Simulation summary

compound; symmetry; theory; E_f [eV atom⁻¹]; experiment
Au5Sn; C2/m; HSE06 hybrid DFT; 0.0; Au5Sn (ζ′, hcp, R32): formation enthalpy -34.8 kJ/mol